Within DFT-r2SCAN, MgPtSn [#62] is found to have a closest Pt–Sn contact distance of 2.66 Å and a closest Mg–Pt contact distance of 2.86 Å.